Q: What does GGA-PBEsol give for LaFeO$_{3}$ (lanthanum iron oxide) (#167) (90° spiral magnetic order) (remark: doubtful)?
A: The energy referenced to the calculation started from parallel spins is 122.0 meV per Fe atom.

Task: estimate the r2SCAN meta-GGA result for LuIrAl (P-62m) (-3.6% biaxial strain in the (0001) plane).
Answer: lowest optical phonon frequency at Γ (imaginary shown as negative) 74.01 1/cm